Computed values

scalar-relativistic r2SCAN run on isolated neutral Hf–Re diatomic system, lowest electronic state identified finished: ΔE from the lowest to the next-lowest electronic configuration found at R = 0.45 Å = 0.40 eV, ΔE from the lowest to the next-lowest electronic configuration found at R = 0.5 Å = 0.66 eV, ΔE from the lowest to the next-lowest electronic configuration found at R = 0.6 Å = 0.17 eV, ΔE from the lowest to the next-lowest electronic configuration found at R = 0.7 Å = 0.32 eV, ΔE from the lowest to the next-lowest electronic configuration found at R = 0.8 Å = 0.76 eV, ΔE from the lowest to the next-lowest electronic configuration found at R = 1.8 Å = 0.01 eV
r2SCAN + Boltzmann transport with a constant mean free path run on LaPdIn2 (Cmcm), r2SCAN structure, axes a < c < b (remark: not checked against measurements) finished: transverse ordinary magnetoresistance Δρ/ρ0 (three-axis mean, B × mean free path = 100 T·nm) = 1.7 %, transverse ordinary magnetoresistance Δρ/ρ0 (three-axis mean, B × mean free path = 1000 T·nm) = 40 %, ordinary (orbital) longitudinal magnetoresistance averaged over three axes at a field–mean-free-path product of 100 T nm = 0.85 %, ordinary (orbital) longitudinal magnetoresistance averaged over three axes at a field–mean-free-path product of 1000 T nm = 17 %
ωB97M-V//ωB97X-D3(BJ) run on the gas-phase dissociation MnOF⁻ → MnO⁻ + F (remark: not checked against measurements) finished: energy of dissociation at 0 K = 5.72 eV
r2SCAN + a Boltzmann size-effect model run on V₃PN (Cmcm), single-crystalline, (011) top surface, I ∥ [100], specularity parameter p = 0 at all surfaces (remark: not checked against measurements; its bulk resistivity comes from a calculation that missed its lab check; the mean free path is too short for Boltzmann transport to be reliable) finished: 295 K resistivity of a square nanowire, 5 nm × 5 nm cross-section = 76.5 uOhm cm, 295 K resistivity of a square nanowire, 10 nm × 10 nm cross-section = 66.7 uOhm cm, 295 K resistivity of a square nanowire, 20 nm × 20 nm cross-section = 62.0 uOhm cm
scalar-relativistic MP2 run on isolated neutral Mg–Pt diatomic system, head-on approach along the lowest potential curve found, at the stated c.m. energy (remark: not checked against measurements) finished: closest-approach distance at 300 eV = 0.784 Å
r2SCAN ΔSCF on r2SCAN+rVV10 geometries run on clean Si-Co-Si trilayer-terminated CoSi₂(111), C atom (bonded to 3 H and N; C-N 1.45 Å; one of 2 alike) of intact adsorbed Ta(NMe2)5, coverage = 0.91/nm2 (remark: not checked against measurements; at best metastable, as a reacted form is lower; the hole is probably overscreened in this small cell; a charge-transfer final state, so the main line may lie higher) finished: C 1s core-level shift with respect to C bound to 3 H and N in gaseous PDMAT after adding the adsorbate-free surface's work function = 1.27 eV, final-state (screening) part of the C 1s shift (relative to C bonded to 3 H and N in gaseous Ta(NMe2)5, after adding the adsorbate-free surface's work function) = -0.80 eV
LAK + Boltzmann transport with a constant mean free path run on C15 Al₂Ca, cell and coordinates from the r²SCAN meta-GGA (remark: not checked against measurements) finished: transverse ordinary magnetoresistance Δρ/ρ0 (three-axis mean, B × mean free path = 100 T·nm) = 1.6 %, transverse ordinary magnetoresistance Δρ/ρ0 (three-axis mean, B × mean free path = 1000 T·nm) = 45 %, ordinary (orbital) longitudinal magnetoresistance averaged over three axes at a field–mean-free-path product of 100 T nm = 0.70 %, ordinary (orbital) longitudinal magnetoresistance averaged over three axes at a field–mean-free-path product of 1000 T nm = 13 %
DFT (r2SCAN) run on amorphous InGaZnO4 of low density (5.24 g/cm³), O atom (bonded to 2 In and 1 Zn; 1.82 Å from the defect) at interstitial H (charge -1; as a hydroxyl; nearest metals Zn at 2.5 Å, In at 2.7 Å, In at 2.9 Å, Zn at 3.0 Å and In at 3.4 Å) (remark: such values missed their lab check; a learned potential made the glass; the structure isn't a minimum in HSE06; it may ionize in a larger cell; metals trap two of the electrons, and in HSE06 such forms are almost never as stable as charge +1) finished: ¹⁷O quadrupolar coupling constant C_Q = 3.70 MHz, quadrupolar asymmetry = 0.83